Calculated properties

We ran SevenNet-0 (machine-learned potential) on TaSiC$_{2}$ (P3m1, No. 156) and found that its frequency of the lowest Γ-point optical mode (negative values denote imaginary frequencies) is 46.91 1/cm.
We ran PET-OMat-S (machine-learned potential) on ZrSi$_{6}$C$_{7}$ (I-4m2, No. 119) and found that its frequency of the lowest Γ-point optical mode (negative values denote imaginary frequencies) is 83.48 1/cm.
When intermetallic Fe$_{2}$RuNi (P4/mmm, No. 123) is calculated with PET-OMat-S (machine-learned potential) (remark: not the ground state), the frequency of the lowest Γ-point optical mode (negative values denote imaginary frequencies) is 97.42 1/cm.
We ran PET-OMat-S (machine-learned potential) on intermetallic VNiAg (Imm2, No. 44) and found that its frequency of the lowest Γ-point optical mode (negative values denote imaginary frequencies) is 145.7 1/cm.
When the cesium thallium lanthanum chloride Cs$_{2}$TlLaCl$_{6}$ (Fm-3m, No. 225) is calculated with PET-MAD-S 1.6 (machine-learned potential), the frequency of the lowest Γ-point optical mode (negative values denote imaginary frequencies) is -46.61 1/cm.
When cubic Na$_{3}$SbSe$_{4}$ (+2.4% biaxial strain in the (001) plane) is calculated with DFT-PBE (remark: doubtful), the frequency of the lowest Γ-point optical mode (negative values denote imaginary frequencies) is 26.95 1/cm, the mean electronic dielectric constant ε$_{∞}$ is 5.859 and the zero-frequency electronic refractive index (directional average) is 2.421.
When Ti (P6/mmm, No. 191) (+1.6% biaxial strain in the (11-20) plane, other dimensions held) is calculated with GFN1-xTB (tight binding), the frequency of the lowest Γ-point optical mode (negative values denote imaginary frequencies) is 12.66 1/cm.
We ran DFT-PBE on Al$_{2}$PAs (R3m, No. 160) (-2.4% biaxial strain in the (0001) plane) and found that its frequency of the lowest Γ-point optical mode (negative values denote imaginary frequencies) is 89.69 1/cm.
When WN (P63mc) is calculated with PET-MAD-S 1.6 (machine-learned potential), the frequency of the lowest Γ-point optical mode (negative values denote imaginary frequencies) is 85.64 1/cm.
We ran MACE-MPA-0+D3(BJ) (machine-learned potential) on LiNO2 (Imm2) and found that its frequency of the lowest Γ-point optical mode (negative values denote imaginary frequencies) is 154.3 1/cm.
We ran DFT-PBE on a two-dimensional (2D) nanosheet of MoSeTe (+2% biaxial strain in its plane) and found that its frequency of the lowest Γ-point optical mode (negative values denote imaginary frequencies) is 131.8 1/cm.
We ran PET-OMAD-S (machine-learned potential) on Cd$_{2}$ZnSeTe$_{2}$ (P3m1, No. 156) (+1.5% biaxial strain in the (0001) plane, other dimensions held) and found that its frequency of the lowest Γ-point optical mode (negative values denote imaginary frequencies) is 30.71 1/cm.
When zincblende ZnS (-2.4% biaxial strain in the (001) plane) is calculated with DFT-PBEsol, the frequency of the lowest Γ-point optical mode (negative values denote imaginary frequencies) is 285.7 1/cm.
When TiO2-II (Pbcn) is calculated with DFT-PBEsol, the frequency of the lowest Γ-point optical mode (negative values denote imaginary frequencies) is 145.1 1/cm.
We ran DFT (LDA) on L21 Co$_{2}$VSi and found that its frequency of the lowest Γ-point optical mode (negative values denote imaginary frequencies) is 162.2 1/cm.
We ran DFT-PBEsol on the lanthanum scandium silicide LaScSi (I4/mmm, No. 139) and found that its frequency of the lowest Γ-point optical mode (negative values denote imaginary frequencies) is 77.41 1/cm.
When Co2PtAl2 (I4/mmm) is calculated with SevenNet-l3i5 (machine-learned potential), the frequency of the lowest Γ-point optical mode (negative values denote imaginary frequencies) is 82.36 1/cm.
When Ga2NP (P3m1) (+1.2% uniaxial strain along [0001]) is calculated with PET-MAD-S 1.6 (machine-learned potential), the frequency of the lowest Γ-point optical mode (negative values denote imaginary frequencies) is 103.7 1/cm.
When Zn2SSe (P3m1) is calculated with DFT-PBE, the frequency of the lowest Γ-point optical mode (negative values denote imaginary frequencies) is 59.33 1/cm, the mean electronic dielectric constant ε$_{∞}$ is 6.485 and the zero-frequency electronic refractive index (directional average) is 2.547.
We ran DFT-PBE on hexagonal TiB$_{2}$ (+2.25% shear strain between [0001] and [1-100]) and found that its frequency of the lowest Γ-point optical mode (negative values denote imaginary frequencies) is 489.7 1/cm.
We ran DFT-PBEsol on the barium lead tin oxide Ba$_{2}$PbSnO$_{6}$ (Fm-3m, No. 225) (at 6 GPa) (remark: doubtful) and found that its frequency of the lowest Γ-point optical mode (negative values denote imaginary frequencies) is -122.1 1/cm.
When Ga$_{4}$As$_{3}$Sb (Amm2, No. 38) is calculated with GFN1-xTB (tight binding), the frequency of the lowest Γ-point optical mode (negative values denote imaginary frequencies) is 27.93 1/cm.
We ran PBE+D3(BJ) on PbCaF4 (R-3m) and found that its frequency of the lowest Γ-point optical mode (negative values denote imaginary frequencies) is 86.09 1/cm.
When Al$_{4}$SbPAs$_{2}$ (Pm, No. 6) (-3% biaxial strain in the (001) plane) is calculated with DFT-PBEsol, the frequency of the lowest Γ-point optical mode (negative values denote imaginary frequencies) is 42.79 1/cm.
When TiSiC2 (P63mc) is calculated with AM05, the frequency of the lowest Γ-point optical mode (negative values denote imaginary frequencies) is 74.00 1/cm.
When the tantalum tungsten platinum silicide Ta$_{2}$WPtSi$_{4}$ (Pm, No. 6) is calculated with PET-OMat-S (machine-learned potential), the frequency of the lowest Γ-point optical mode (negative values denote imaginary frequencies) is 60.46 1/cm.
When hcp Au is calculated with PBE+D3(BJ), the frequency of the lowest Γ-point optical mode (negative values denote imaginary frequencies) is 46.74 1/cm.
We ran PET-OMat-S (machine-learned potential) on In2AlSbAs2 (Imm2) and found that its frequency of the lowest Γ-point optical mode (negative values denote imaginary frequencies) is 53.24 1/cm.
When the yttrium tin nitride Y$_{3}$Sn$_{6}$N$_{11}$ (P4bm, No. 100) is calculated with PET-OMAD-S (machine-learned potential), the frequency of the lowest Γ-point optical mode (negative values denote imaginary frequencies) is -233.0 1/cm.
When ScInN2 (R-3m) (-1.5% uniaxial strain along [0001]) is calculated with MACE-MPA-0 (machine-learned potential), the frequency of the lowest Γ-point optical mode (negative values denote imaginary frequencies) is 99.76 1/cm.
We ran DFT-PBEsol on the sodium zinc hafnium oxide Na$_{2}$ZnHfO$_{4}$ (C2/m, No. 12) (+3.6% shear strain between [010] and [100]) and found that its frequency of the lowest Γ-point optical mode (negative values denote imaginary frequencies) is 101.6 1/cm.
When the calcium manganese iron phosphide CaMnFeP$_{2}$ (I-4m2, No. 119) is calculated with PET-OMat-S (machine-learned potential), the frequency of the lowest Γ-point optical mode (negative values denote imaginary frequencies) is 189.4 1/cm.